Crystal  Case  Method  Remark  Result
clean Mo(110) surface  band of the rock of CH3 bonded to Mo and Si (the 2nd highest in wavenumber of 3 such; 2 modes per cell) at the reacting site after the step SiHMe3 → SiMe3* + H*, 1.1 nm² cell  r2SCAN+rVV10  such values missed their lab check in r2SCAN+rVV10; the product may have lower forms  lower end of the band's harmonic frequency range 742 cm-1; max. harmonic freq. in the band 767 cm-1
adsorbate-free α-Al2O3(0001)  band of the antisymmetric Al-O stretch of O bonded to three Al and Mo (2 modes per cell) at the reacting site after the step MoCl5 → MoCl4* + Cl*, 1.4 nm² cell  r2SCAN+rVV10  such values missed their lab check in r2SCAN+rVV10; the product may have lower forms; less sure, as it couples to atoms that were held  lower end of the band's harmonic frequency range 707 cm-1; max. harmonic freq. in the band 740 cm-1
β-Si3N4(0001) with 6.0 NH2/nm² and 6.0 NH/nm²  band of the antisymmetric C-H stretch of CH3 bonded to O (4 modes per cell) at the reacting site after the step N-H* + Si(nPr)(OMe)3 → N-Si(nPr)(OMe)2* + MeOH, 1.5 nm² cell  r2SCAN+rVV10  such values missed their lab check in r2SCAN+rVV10; the product may have lower forms  lower end of the band's harmonic frequency range 3047 cm-1; max. harmonic freq. in the band 3076 cm-1; harmonic frequency (E ⊥ surface) 3073 cm-1; harmonic wavenumber for an electric field parallel to the surface 3060 cm-1
amorphous InGaZnO4 with 6.9 OH per nm²  band of the umbrella of CH3 bonded to Al (2 modes per cell) at the reacting site before the step O-H* + O-AlMe2* → (O)2AlMe* + CH4 (earlier: AlMe3 monomer binds at O-H and loses Me as CH4), 1.2 nm² cell  r2SCAN+rVV10  such values missed their lab check in r2SCAN+rVV10; one small patch, and a learned potential made the glass; noisy force constants  lower end of the band's harmonic frequency range 1183 cm-1; max. harmonic freq. in the band 1202 cm-1; harmonic frequency (E ⊥ surface) 1202 cm-1; harmonic wavenumber for an electric field parallel to the surface 1186 cm-1
clean Ir(111) surface  band of the antisymmetric deformation of CH3 bonded to C (mixed with the bend of CH bonded to two C and Ru; 2 modes per cell) at the reacting site after the step Ru(EtCp)2 → C14H17Ru* + H* (Ru(EtCp)2 dissociates at a C-H bond of an ethyl's CH3), 1.0 nm² cell  r2SCAN+rVV10  such values missed their lab check in r2SCAN+rVV10; the product may have lower forms  lower end of the band's harmonic frequency range 1470 cm-1; max. harmonic freq. in the band 1475 cm-1
clean Ru(0001) surface  band of the rock of CH3 bonded to N (mixed with the antisymmetric N-C stretch of CH3 bonded to N; the 2nd highest in wavenumber of 4 such; 13 modes per cell) at the reacting site after the step Ta(NMe2)5 → Ta(NMe2)4* + NMe2*, 1.0 nm² cell  r2SCAN+rVV10  such values missed their lab check in r2SCAN+rVV10; the product may have lower forms  lower end of the band's harmonic frequency range 1063 cm-1; max. harmonic freq. in the band 1140 cm-1
SiO2(101) (α-cristobalite, 4.9 single silanols/nm²)  band of the Si-O stretch of OH bonded to Si (mixed with the bend of OH bonded to Si; motion of the slab's own bonds; 5 modes per cell) at the reacting site after the step Ta-O-H* + HfCl4 → Ta-O-HfCl3* + HCl (earlier: TaCl5 binds at O-H and loses Cl as HCl, then H2O replaces the grafted group's Cl with OH, releasing HCl (four times)), 1.6 nm² cell  r2SCAN+rVV10  such values missed their lab check in r2SCAN+rVV10; the product may have lower forms  lower end of the band's harmonic frequency range 908 cm-1; max. harmonic freq. in the band 984 cm-1
clean Si(100)-p(2×2) with buckled dimers  band of the bend of CH bonded to two C and Hf (mixed with the skeletal bend at CH bonded to two C and Hf; the 6th highest in wavenumber of 6 such; 4 modes per cell) at the reacting site after the step HfCp(NMe2)3 → Hf(C5H5)(NMe2)2* + NMe2*, 1.2 nm² cell  r2SCAN+rVV10  the product may have lower forms  lower end of the band's harmonic frequency range 805 cm-1; max. harmonic freq. in the band 853 cm-1; harmonic frequency (E ⊥ surface) 830 cm-1; harmonic wavenumber for an electric field parallel to the surface 840 cm-1
clean Ge(100)-p(2×2) with buckled dimers  band of the antisymmetric deformation of CH3 bonded to Si (mixed with the umbrella of CH3 bonded to N; 6 modes per cell) at the reacting site after the step SiMe3(NMe2) → SiMe3* + NMe2*, 1.3 nm² cell  r2SCAN+rVV10  the product may have lower forms  lower end of the band's harmonic frequency range 1422 cm-1; max. harmonic freq. in the band 1445 cm-1
hydroxylated m-ZrO2(001) surface at a bridging OH coverage of 7.5 nm⁻²  band of the rock of CH3 bonded to Si (the highest in wavenumber of 3 such; 3 modes per cell) at the reacting site after the step O-H* + SiMe3(NMe2) → O-SiMe3* + HNMe2, 1.1 nm² cell  r2SCAN+rVV10  such values missed their lab check in r2SCAN+rVV10; the product may have lower forms  lower end of the band's harmonic frequency range 828 cm-1; max. harmonic freq. in the band 859 cm-1; harmonic frequency (E ⊥ surface) 844 cm-1; harmonic wavenumber for an electric field parallel to the surface 854 cm-1